In the lab, Zr0.5Ti0.5O2 (orthorhombic, Pbcn) shows a density of 5.06 g/cm³. PBEsol predicts that ordered Zr₀.₅Ti₀.₅O₂ [Cmmm, No. 65] has a lattice constant a of 6.641 Å, a unit-cell edge length b of 6.706 Å, a c lattice constant of 3.108 Å, a volumetric mass density of 4.873 g cm⁻³ and an average distance from each atom to its closest neighbor of 1.986 Å.
MACE-MPA-0 (machine-learned potential) predicts that Co₃Pt₃Fe₂ [P4mm, No. 99] (+0.8% biaxial strain in the (001) plane) has a V/N of 13.3 Å³ per atom.
PBE predicts that TaMnP₂ [P3̄m1, No. 164] (on the lattice of MnVP2) has an average distance from each atom to its closest neighbor of 2.318 Å and an average nearest-neighbor distance at the 6-coordinate Ta site of 2.479 Å.
PET-OMat-S (machine-learned potential) predicts that PbGe15 [P3m1] has a single-crystal elastic constant C44 of 29.36 GPa, a Hill-averaged Poisson ratio of 0.231, a longitudinal sound speed in the polycrystalline material of 4.208 km/s, a transverse acoustic velocity vT in polycrystalline form of 2.488 km/s and a ΘD (elastic) of 280.3 K.
PBEsol predicts that Hf2Li [I4/mmm] (on the lattice of Hf2Ag) has a lowest q = 0 optical phonon frequency ν_opt (minus sign if imaginary) of 129.7 cm^-1.
LDA gives TaMoN₂ [P6̄m2, No. 187] a V/N of 10.0 Å³ per atom.
PBE predicts that a 2D form of ordered As₂Se₁.₅S₁.₅ (-1% uniaxial strain along a shortest lattice vector) has a me* of 1.04 mₑ.
HSE06 gives H2MnFeO4 [Pmc21] a magnetic moment per atom of 0.12 Bohr magnetons per atom.